Simulation summary

RbAu<sub>3</sub>S<sub>2</sub> (P-3m1, No. 164) was studied in r²SCAN, where its volume equals 28.2 Å³/atom.